DFT results

* 4H-SiC (space group P63mc), B on C's site next to Cl on C's site, 4H polytype, charge +2, on the C site with 4 Si at 1.88 to 1.90 Å and the C site with 4 Si at 1.89 Å, atom: Cl with 4 Si at 2.25 to 2.33 Å, part of the defect: r2SCAN ΔSCF (remark: such values missed their lab check, which had only other elements) core-level Cl 2p binding-energy shift (relative to Cl on C's site at charge +3) -0.38 eV, initial-state part of the Cl 2p shift (relative to Cl on C's site at charge +3) -0.38 eV, final-state (screening) part of the Cl 2p shift (relative to Cl on C's site at charge +3) 0.00 eV